With DFT-PBEsol, we obtain for Ag2GaBiGeO6 (C2) a strong optical absorption onset E_onset at 10 μm⁻¹ of 2.750 eV, a reflectivity at 589 nm of 19.84 %, an index of refraction n for 589 nm light of 2.606, an optical constant k at λ = 589 nm of 0.002, an index of refraction n for 193 nm light of 1.731 and an optical constant k at λ = 193 nm of 1.437.
With DFT (LDA), we obtain for Ti6Mo7 (R-3m) a computed E_g of 0.00 eV.
With DFT-PBEsol, we obtain for Zn3Cu3S5Se (P1) a V/N of 18.5 Å³/atom.
Calculations on Ni3ZrGe2 (P6_3/mmc, hexagonal) with PET-OMat-S (machine-learned potential) yield a bulk modulus B_0 of 156 GPa.
Calculations on Sn3TiSSe7 (Pm, monoclinic) (-2.4% biaxial strain in the (001) plane, other dimensions held) with r2SCAN+D3(BJ) yield a computed E_g of 0.00 eV.
Calculations on CSi5 (C222, orthorhombic) (+1.5% biaxial strain in the (010) plane) with Tersoff (force field) yield a V/N of 16.2 Å³/atom.
With DFT-r2SCAN, we obtain for a 2D form of TaSSe (+1% uniaxial strain along a shortest lattice vector) an average DOS within approximately ±0.2 eV of the Fermi level of 0.798 states/eV per atom, an elastic strain energy of 1.029 meV/atom and a uniaxial stress (tension positive) of 1.006 N/m.
Calculations on LiTiPt2 (P4/mmm) with MACE-MPA-0 (machine-learned potential) yield an E_f of -0.85 eV per atom.